According to r²SCAN, YO in R-3m, #166 has an electric field gradient Vzz at O of -2.30 ×10²¹ V/m², a ηQ(O) of 0.00, an absolute value of the nuclear quadrupole coupling constant of oxygen of 1.42 MHz and a highest zero-field quadrupole resonance frequency of the O nuclei of 0.427 MHz.

According to r2SCAN+rVV10, Rb2BaPb2S4 in C2/m has an electric field gradient Vzz at Rb of -3.62 ×10²¹ V/m², a ηQ(Rb) of 0.02, an absolute value of the nuclear quadrupole coupling constant of rubidium of 11.7 MHz, a highest zero-field quadrupole resonance frequency of the Rb nuclei of 5.85 MHz, an electric field gradient Vzz at Ba of -7.13 ×10²¹ V/m² and a ηQ(Ba) of 0.17.

At the r²SCAN level, RhAgLiF6 in P-31c, #163 shows an electric field gradient Vzz at Li of -0.02 ×10²¹ V/m², an electric field gradient Vzz at Ag of -0.13 ×10²¹ V/m², a ηQ(Ag) of 0.00, an electric field gradient Vzz at Rh of -7.29 ×10²¹ V/m², a ηQ(Rh) of 0.00 and an electric field gradient Vzz at F of 15.3 ×10²¹ V/m².

According to r²SCAN, AlAu6Sr2Si in R-3m, #166 has an electric field gradient Vzz at Sr of -1.33 ×10²¹ V/m², a ηQ(Sr) of 0.00, an absolute value of the nuclear quadrupole coupling constant of strontium of 9.82 MHz, a highest zero-field quadrupole resonance frequency of the Sr nuclei of 1.64 MHz, an electric field gradient Vzz at Al of -2.28 ×10²¹ V/m² and a ηQ(Al) of 0.00.

At the r2SCAN+U level, NpAgBr5 in C2/c, #15 shows an electric field gradient Vzz at Ag of -5.55 ×10²¹ V/m² and a ηQ(Ag) of 0.23.

At the r2SCAN+rVV10 level, CuTl2NaTe2 in Ibam, #72 shows an electric field gradient Vzz at Na of -0.51 ×10²¹ V/m², a ηQ(Na) of 0.70, an absolute value of the nuclear quadrupole coupling constant of sodium of 1.29 MHz, a highest zero-field quadrupole resonance frequency of the Na nuclei of 0.693 MHz, an electric field gradient Vzz at Tl of -7.14 ×10²¹ V/m² and a ηQ(Tl) of 0.21.

At the r²SCAN level, GaIn6Mg2 in C2/m, #12 shows an electric field gradient Vzz at Mg of -0.15 ×10²¹ V/m², a ηQ(Mg) of 0.07, an absolute value of the nuclear quadrupole coupling constant of magnesium of 0.736 MHz, a highest zero-field quadrupole resonance frequency of the Mg nuclei of 0.220 MHz, an electric field gradient Vzz at Ga of 3.47 ×10²¹ V/m² and a ηQ(Ga) of 0.21.

According to r²SCAN, InTiZrHf in P4/nmm, #129 has an electric field gradient Vzz at In of 5.06 ×10²¹ V/m², a ηQ(In) of 0.02, an absolute value of the nuclear quadrupole coupling constant of indium of 94.5 MHz and a highest zero-field quadrupole resonance frequency of the In nuclei of 15.8 MHz.

According to r²SCAN, ZnMgCa in P4/nmm, #129 has an electric field gradient Vzz at Ca of 0.51 ×10²¹ V/m², a ηQ(Ca) of 0.00, an absolute value of the nuclear quadrupole coupling constant of calcium of 0.504 MHz, a highest zero-field quadrupole resonance frequency of the Ca nuclei of 0.108 MHz, an electric field gradient Vzz at Mg of -0.14 ×10²¹ V/m² and a ηQ(Mg) of 0.00.

According to r²SCAN, AuAgZr4C2 in Amm2, #38 has an electric field gradient Vzz at Ag of 7.13 ×10²¹ V/m² and a ηQ(Ag) of 0.60.

At the r2SCAN+U level, Ca2Mo3O8 in P-1 shows an electric field gradient Vzz at Ca of -1.82 ×10²¹ V/m², a ηQ(Ca) of 0.39, an absolute value of the nuclear quadrupole coupling constant of calcium of 1.80 MHz and a highest zero-field quadrupole resonance frequency of the Ca nuclei of 0.379 MHz.

According to r2SCAN+rVV10, CsI3 in Pnma, #62 has an electric field gradient Vzz at Cs of -1.81 ×10²¹ V/m², a ηQ(Cs) of 0.51, an absolute value of the nuclear quadrupole coupling constant of cesium of 0.150 MHz and a highest zero-field quadrupole resonance frequency of the Cs nuclei of 0.031 MHz.

According to r²SCAN, RhZrSi in Pnma, #62 has an electric field gradient Vzz at Si of 0.54 ×10²¹ V/m² and a ηQ(Si) of 0.50.

At the r²SCAN level, Fe4ScP2 in P42/mnm, #136 shows an electric field gradient Vzz at P of -0.37 ×10²¹ V/m² and a ηQ(P) of 0.39.

According to r²SCAN, Ti3Pd4Sn in Pmma has an electric field gradient Vzz at Sn of 8.47 ×10²¹ V/m² and a ηQ(Sn) of 0.70.

According to r²SCAN, Co2Ti6N in P21/c, #14 has an electric field gradient Vzz at Co of 2.79 ×10²¹ V/m², a ηQ(Co) of 0.45, an absolute value of the nuclear quadrupole coupling constant of cobalt of 28.4 MHz, a highest zero-field quadrupole resonance frequency of the Co nuclei of 5.95 MHz, an electric field gradient Vzz at N of -0.53 ×10²¹ V/m² and a ηQ(N) of 0.46.

At the r2SCAN+U+rVV10 level, VScNaBr6 in P-31c, #163 shows an electric field gradient Vzz at Na of -0.153 ×10²¹ V/m², a ηQ(Na) of 0.00, an absolute value of the nuclear quadrupole coupling constant of sodium of 0.384 MHz, a highest zero-field quadrupole resonance frequency of the Na nuclei of 0.192 MHz, an electric field gradient Vzz at Sc of 0.053 ×10²¹ V/m² and a ηQ(Sc) of 0.00.

At the r²SCAN level, AlIr2Sr2 in Immm, #71 shows an electric field gradient Vzz at Sr of -10.4 ×10²¹ V/m², a ηQ(Sr) of 0.49, an absolute value of the nuclear quadrupole coupling constant of strontium of 76.6 MHz, a highest zero-field quadrupole resonance frequency of the Sr nuclei of 12.5 MHz, an electric field gradient Vzz at Al of 4.60 ×10²¹ V/m² and a ηQ(Al) of 0.41.

At the r²SCAN level, AlGa6Y in P4/mmm, #123 shows an electric field gradient Vzz at Y of -0.81 ×10²¹ V/m², a ηQ(Y) of 0.00, an electric field gradient Vzz at Al of -1.63 ×10²¹ V/m², a ηQ(Al) of 0.00, an absolute value of the nuclear quadrupole coupling constant of aluminum of 5.76 MHz and a highest zero-field quadrupole resonance frequency of the Al nuclei of 1.73 MHz.

According to r2SCAN+U, Ca(VO)2(PO4)2·4H2O in P1 has an electric field gradient Vzz at Ca of -2.15 ×10²¹ V/m², a ηQ(Ca) of 0.75, an absolute value of the nuclear quadrupole coupling constant of calcium of 2.12 MHz and a highest zero-field quadrupole resonance frequency of the Ca nuclei of 0.427 MHz.

According to r²SCAN, Nb3Sb2Te5 in I-43m, #217 has an electric field gradient Vzz at Nb of -6.86 ×10²¹ V/m², a ηQ(Nb) of 0.30, an absolute value of the nuclear quadrupole coupling constant of niobium of 53.1 MHz, a highest zero-field quadrupole resonance frequency of the Nb nuclei of 8.78 MHz, an electric field gradient Vzz at Sb of 35.8 ×10²¹ V/m² and a ηQ(Sb) of 0.00.

At the r²SCAN level, AuPt2PdBa8 in P2/m, #10 shows an electric field gradient Vzz at Pd of 1.58 ×10²¹ V/m², a ηQ(Pd) of 0.71, an absolute value of the nuclear quadrupole coupling constant of palladium of 25.1 MHz and a highest zero-field quadrupole resonance frequency of the Pd nuclei of 6.98 MHz.

At the r²SCAN level, AlHf2Si in Amm2, #38 shows an electric field gradient Vzz at Al of 0.75 ×10²¹ V/m², a ηQ(Al) of 0.29, an absolute value of the nuclear quadrupole coupling constant of aluminum of 2.64 MHz, a highest zero-field quadrupole resonance frequency of the Al nuclei of 0.780 MHz, an electric field gradient Vzz at Si of -0.59 ×10²¹ V/m² and a ηQ(Si) of 0.33.

At the r²SCAN level, TiIrSn in Pnma shows an electric field gradient Vzz at Ti of 1.71 ×10²¹ V/m², a ηQ(Ti) of 0.54, an absolute value of the nuclear quadrupole coupling constant of titanium of 10.2 MHz, a highest zero-field quadrupole resonance frequency of the Ti nuclei of 2.13 MHz, an electric field gradient Vzz at Sn of 6.17 ×10²¹ V/m² and a ηQ(Sn) of 0.50.

According to r2SCAN+U+rVV10, MnBaGe2Cl8 in P-1, #2 has an electric field gradient Vzz at Ba of -9.55 ×10²¹ V/m², a ηQ(Ba) of 0.49, an absolute value of the nuclear quadrupole coupling constant of barium of 54.5 MHz, a highest zero-field quadrupole resonance frequency of the Ba nuclei of 28.3 MHz, an electric field gradient Vzz at Mn of 5.91 ×10²¹ V/m² and a ηQ(Mn) of 0.47.

At the r²SCAN level, Ga5Zn12Y2 in R-3m, #166 shows an electric field gradient Vzz at Y of 0.15 ×10²¹ V/m² and a ηQ(Y) of 0.00.

At the r²SCAN level, β-Nb2C shows an electric field gradient Vzz at Nb of -9.64 ×10²¹ V/m², a ηQ(Nb) of 0.81, an absolute value of the nuclear quadrupole coupling constant of niobium of 74.6 MHz and a highest zero-field quadrupole resonance frequency of the Nb nuclei of 11.7 MHz.

At the r²SCAN level, NiFe15 in Pm-3m, #221 shows an electric field gradient Vzz at Ni of 0.00 ×10²¹ V/m².

At the r²SCAN level, Sc2Y2La in P4/mbm, #127 shows an electric field gradient Vzz at Sc of -2.34 ×10²¹ V/m², a ηQ(Sc) of 0.87, an absolute value of the nuclear quadrupole coupling constant of scandium of 12.4 MHz and a highest zero-field quadrupole resonance frequency of the Sc nuclei of 2.45 MHz.

At the r²SCAN level, CuRhCaSi2 in I-4m2, #119 shows an electric field gradient Vzz at Ca of -0.46 ×10²¹ V/m², a ηQ(Ca) of 0.00, an absolute value of the nuclear quadrupole coupling constant of calcium of 0.457 MHz, a highest zero-field quadrupole resonance frequency of the Ca nuclei of 0.098 MHz, an electric field gradient Vzz at Rh of -4.19 ×10²¹ V/m² and a ηQ(Rh) of 0.00.

According to r²SCAN, GaHgMg2Li4 in P-4m2, #115 has an electric field gradient Vzz at Mg of -0.21 ×10²¹ V/m², a ηQ(Mg) of 0.92, an absolute value of the nuclear quadrupole coupling constant of magnesium of 1.00 MHz, a highest zero-field quadrupole resonance frequency of the Mg nuclei of 0.268 MHz, an electric field gradient Vzz at Ga of 1.54 ×10²¹ V/m² and a ηQ(Ga) of 0.00.

At the r²SCAN level, Bi4Ti4Hf in I4/m, #87 shows an electric field gradient Vzz at Hf of -13.3 ×10²¹ V/m², a ηQ(Hf) of 0.00, an absolute value of the nuclear quadrupole coupling constant of hafnium of 1080 MHz, a highest zero-field quadrupole resonance frequency of the Hf nuclei of 231 MHz, an electric field gradient Vzz at Ti of -1.85 ×10²¹ V/m² and a ηQ(Ti) of 0.14.